Simulation summary

Mn3CuZn4 (space group Im-3m, cubic), -3% biaxial strain in the (111) plane, other dimensions held
functional: SevenNet-0 (machine-learned potential)
energy relative to the unstrained cell: 15.23 meV/atom
mean in-plane stress, positive in tension: -5.961 GPa

Ga3AlO6 (space group Cm, monoclinic), +1% biaxial strain in the (100) plane, other dimensions held
functional: GFN1-xTB (tight binding)
energy relative to the unstrained cell: 1.817 meV/atom
mean in-plane stress, positive in tension: 2.574 GPa

NiCu5 (space group C2/m, monoclinic)
functional: DFT-PBEsol
density of states within about 0.2 eV of the Fermi level: 0.445 states/eV per atom

LuNi4Sn (space group F-43m, cubic), +0.5% biaxial strain in the (001) plane
functional: MACE-MPA-0 (machine-learned potential)
energy relative to the unstrained cell: 0.262 meV/atom
mean in-plane stress, positive in tension: 0.589 GPa

PbTiO2Te (space group I4mm, tetragonal)
functional: DFT-PBEsol
volume: 17.2 Å³ per atom

hcp Pd (space group P63/mmc), +6.75% shear strain between [1-100] and [0001]
functional: rev-vdW-DF2
calculated band gap: 0.00 eV
experiment: unstrained Pd (phase not stated): band gap = 0 eV (a metal, no gap)

CdSnSi2O6 (space group C2/c, monoclinic), -1.2% biaxial strain in the (001) plane
functional: DFT-PBEsol
hole mass (harmonic mean over directions): 1.226 m_e
energy relative to the unstrained cell: 2.350 meV/atom
mean in-plane stress, positive in tension: -2.202 GPa

Al3As2Sb (space group Pm, monoclinic)
functional: DFT-r2SCAN
calculated smallest direct gap: 1.263 eV

PbOS (space group P4/nmm), on the lattice of MoOS
functional: DFT (LDA)
density of states within about 0.2 eV of the Fermi level: 0.537 states/eV per atom

SrMg2Al (space group P4/mmm, tetragonal)
functional: DFT-PBEsol
density: 2.564 g/cm³
mean distance to the nearest neighbour: 3.136 Å
lattice constant a: 3.597 Å
lattice constant c: 8.167 Å
mean distance from the Al site to its 8 nearest neighbours: 2.990 Å

MnCoPd2 (space group Pmmm, orthorhombic), +2.4% biaxial strain in the (100) plane
functional: DFT-r2SCAN
net moment: 1.70 μB per atom

SnSSe (space group P-6m2, hexagonal)
functional: rev-vdW-DF2
density of states within about 0.2 eV of the Fermi level: 0.462 states/eV per atom

lithium hydroxide (space group P4/nmm, tetragonal), -2.4% uniaxial strain along [110]
functional: r²SCAN+D3(BJ)
energy relative to the unstrained cell: 1.276 meV/atom
uniaxial stress, positive in tension: -2.041 GPa

PtPdSi2 (space group Pmc21)
functional: PET-OMAD-S (machine-learned potential)
volume: 14.7 Å³ per atom

Ge3Si3N8 (space group R3), -3.6% biaxial strain in the (0001) plane
functional: PBE+D3(BJ)
calculated smallest direct gap: 3.301 eV

CoNi2TeO6 (space group R3, rhombohedral), +4.5% shear strain between [11-20] and [0001]
functional: DFT-PBE
remark: doubtful
density of states within about 0.2 eV of the Fermi level: 0.210 states/eV per atom
spin polarisation near the Fermi level: -96.00 %
energy relative to the unstrained cell: 4.954 meV/atom